Simulation summary

Formula  Symmetry  Method  Remark  Result
lutetium boride (LuB3)  Amm2  r²SCAN  -  E_f -0.59 eV per atom
cubic ZnS(110) with a β-Ta2N(10-10) overlayer  -  r²SCAN+rVV10  -  shortest nearest-neighbor distance across the interface 2.06 Å; interfacial dipole energy -0.0997 eV
MoSSe/ZrSe2 vdW heterojunction  -  r²SCAN+rVV10 with HSE06 band edges  this method failed a lab check: barrier for holes  VBO (ZrSe2 relative to MoSSe) -0.355 eV
Ba(BF4)2 (barium tetrafluoroborate)  P-4n2  G0W0 with spin-orbit coupling  -  calculated energy gap 13.34 eV
tetragonal W5Si3(100)/hexagonal AlN(10-10) interface  -  r²SCAN+rVV10 with HSE06 band edges  this method failed a lab check: a barrier's change between two metals on one substrate  Schottky barrier to the conduction band 2.48 eV; Schottky barrier to the valence band 3.16 eV
cubic Fe(110)/tetragonal Zr3GeO8(103) interface  -  r²SCAN+rVV10 with HSE06 band edges  this method failed a lab check: a barrier's change between two metals on one substrate  Schottky barrier to the conduction band 1.50 eV; Schottky barrier to the valence band 4.21 eV
C2/m Ni3Sn4(100) on P-3m1 CaZn2As2(10-11)  -  r²SCAN+rVV10  this method failed a lab check: work of separation  work of separation 1.48 J/m2
Mn-Ga compound Mn2Ga5  P4/mbm  r²SCAN  -  strain ε of the best symmetry-retaining coincidence lattice with InP(001) 4.9 %; minimal coincident interface area (MCIA) with InP(001) at 2% tolerance 157 Å²; epitaxial strain on InP(001) (best simple symmetry-preserving lattice match) 4.9 %; misfit strain for the best simple lattice match to InP(001) 4.9 %
monolayer WSSe (Se side down) on Ag(111)  -  r²SCAN+rVV10 with HSE06 band edges  this method failed a lab check: a barrier's change between two contacts, against spectra  Schottky barrier to the conduction band 0.720 eV; Schottky barrier to the valence band 1.21 eV
cubic CdTe(110) grown on tetragonal SnO2(100)  -  r²SCAN+rVV10 with HSE06 band edges  -  VBO (CdTe relative to SnO2) 2.59 eV; CBO (CdTe relative to SnO2) 1.02 eV
manganese iron boride (Mn3Fe2B2)  I4_1/amd  r²SCAN  -  density 7.08 g cm⁻³; cohesive energy of the solid 4.66 eV per atom; density of states at the Fermi energy 0.474 per eV per atom
Re(0001) on GeO2(110) (rutile structure)  -  r²SCAN+rVV10 with HSE06 band edges  -  Schottky barrier to the conduction band 1.15 eV
Cd(0001)/1L Bi2Se3 contact  -  r²SCAN+rVV10  -  unrelaxed W_sep 0.475 J/m2; vertical distance between the monolayer and the surface 3.03 Å; work function Φ of the contact 4.04 eV; vacuum level with the sheet relative to that without it 0.541 eV
Cmcm YSi(001) on P63/mcm Nb5N6(10-10)  -  r²SCAN+rVV10  -  work of separation 2.85 J/m2; shortest nearest-neighbor distance across the interface 2.29 Å; contact potential difference Φ(YSi) − Φ(Nb5N6) -0.514 eV
C15 NdPt2(100)/cubic CdS(100) interface  -  r²SCAN+rVV10 with HSE06 band edges  this method failed a lab check: a barrier's change between two metals on one substrate; 4f levels left out  Schottky barrier to the conduction band -0.150 eV; Schottky barrier to the valence band 2.26 eV
hexagonal CdSe(11-20) grown on tetragonal ZnP2(001)  -  r²SCAN+rVV10 with HSE06 band edges  -  VBO (CdSe relative to ZnP2) -0.322 eV; CBO (CdSe relative to ZnP2) -0.990 eV
I dissolved in Cu  -  r²SCAN  -  concentration derivative of the stacking fault energy -10.1 mJ/m² per at.%; stacking fault energy of the pure metal 51.1 mJ/m²; solute-induced volume change ΔV per solute atom 16.4 Å³
tetragonal PbF4(001) with a rock-salt LiF(100) overlayer  -  r²SCAN+rVV10  -  work of separation 0.157 J/m2; shortest nearest-neighbor distance across the interface 2.46 Å; interfacial dipole energy -0.360 eV
Fm-3m CaF2(111) on Pnma YF3(101)  -  r²SCAN+rVV10  -  work of separation 0.874 J/m2; shortest nearest-neighbor distance across the interface 2.21 Å; interfacial dipole energy -0.595 eV
cubic NaCl(100) grown on cubic PbTiO3(100)  -  r²SCAN+rVV10 with HSE06 band edges  -  VBO (NaCl relative to PbTiO3) -0.897 eV; CBO (NaCl relative to PbTiO3) 3.08 eV
BiAlGe6O16  Pmmn  r²SCAN  -  E_f -1.81 eV per atom
bismuth indium hafnium oxide (BiInHf2O8)  P2  r²SCAN  -  net spin moment 0.00 Bohr magnetons per atom
cubic Fe4N(110)/tetragonal ZnSiAs2(110) interface  -  r²SCAN+rVV10 with HSE06 band edges  this method failed a lab check: a barrier's change between two metals on one substrate  Schottky barrier to the conduction band 1.04 eV; Schottky barrier to the valence band 0.651 eV
cubic BaF2(110) grown on tetragonal MgSiAs2(001)  -  r²SCAN+rVV10 with HSE06 band edges  -  VBO (BaF2 relative to MgSiAs2) -4.22 eV; CBO (BaF2 relative to MgSiAs2) 2.85 eV
zinc-blende BeTe(110) with a TaN(10-10) (P-62m) overlayer  -  r²SCAN+rVV10  this method failed a lab check: work of separation  work of separation 1.92 J/m2
Fm-3m TiN(100) on Im-3m Ta(110), fit 3  -  r²SCAN+rVV10  -  work of separation 2.82 J/m2; shortest nearest-neighbor distance across the interface 2.13 Å; contact potential difference Φ(TiN) − Φ(Ta) -2.13 eV
ZrS2 on CdPSe3  -  r²SCAN+rVV10  -  Eb 13.3 meV Å⁻²; vertical distance between the layers 3.39 Å; interface dipole potential step 0.122 eV
W(100)/1L PtTe2 contact  -  r²SCAN+rVV10  the sheet didn't stay whole  unrelaxed W_sep 3.12 J/m2; vertical distance between the monolayer and the surface 2.16 Å; work function Φ of the contact 4.20 eV; vacuum level with the sheet relative to that without it 0.497 eV
C15 YRh2(110)/monoclinic Cu2SnS3(010) interface  -  r²SCAN+rVV10 with HSE06 band edges  this method failed a lab check: a barrier's change between two metals on one substrate  Schottky barrier to the conduction band 0.0803 eV; Schottky barrier to the valence band 0.522 eV
P-6m2 NbN(10-11) on Pnma Pt3Ge2(001)  -  r²SCAN+rVV10  -  work of separation 3.31 J/m2; shortest nearest-neighbor distance across the interface 2.13 Å; contact potential difference Φ(NbN) − Φ(Pt3Ge2) -1.48 eV
Fm-3m Rb2Te(111) on Pm-3m KMnF3(111), fit 2  -  r²SCAN+rVV10 with HSE06 band edges  -  VBO (Rb2Te relative to KMnF3) 2.18 eV; CBO (Rb2Te relative to KMnF3) -0.378 eV
hexagonal V2AlC(0001)/hexagonal Si3N4(10-10) interface, lattice match 2  -  r²SCAN+rVV10 with HSE06 band edges  this method failed a lab check: a barrier's change between two metals on one substrate  Schottky barrier to the conduction band 3.09 eV; Schottky barrier to the valence band 2.70 eV